Computed values

Formula  Symmetry  Case  Functional  Result
TaTiW2  Pmmm  3 + 3 superlattice  DFT (r2SCAN)  R at 589 nm 43.62 %; n(589 nm) 2.753; extinction coefficient k at 589 nm 2.334; n(193 nm) 1.271; extinction coefficient k at 193 nm 3.128
YbPdPtPb  P4/mmm  2 + 2 superlattice  DFT (PBEsol)  R at 589 nm 65.31 %; n(589 nm) 2.092; extinction coefficient k at 589 nm 3.816; n(193 nm) 1.263; extinction coefficient k at 193 nm 1.772
Nb3Si  Pmmn  -  DFT (r2SCAN)  R at 589 nm 60.22 %; n(589 nm) 3.700; extinction coefficient k at 589 nm 3.888; n(193 nm) 1.531; extinction coefficient k at 193 nm 2.609
BaPdRuGe2  I-4m2  -  DFT (r2SCAN)  R at 589 nm 45.59 %; n(589 nm) 2.805; extinction coefficient k at 589 nm 2.478; n(193 nm) 1.634; extinction coefficient k at 193 nm 1.569
Mg2HgAs2  P3m1  -  DFT (PBEsol)  R at 589 nm 49.40 %; n(589 nm) 4.641; extinction coefficient k at 589 nm 2.206; n(193 nm) 0.829; extinction coefficient k at 193 nm 2.218
Ta6AlGa  C2/m  2 + 2 superlattice  DFT (r2SCAN)  R at 589 nm 55.39 %; n(589 nm) 3.553; extinction coefficient k at 589 nm 3.336; n(193 nm) 1.703; extinction coefficient k at 193 nm 2.404
ZrRhPdAg  Pmmm  -  SOGGA  R at 589 nm 61.83 %; n(589 nm) 6.035; extinction coefficient k at 589 nm 3.708; n(193 nm) 1.208; extinction coefficient k at 193 nm 2.022
NbVCr4  F-43m  1 + 1 superlattice  DFT (PBEsol)  R at 589 nm 68.19 %; n(193 nm) 0.875; extinction coefficient k at 193 nm 2.728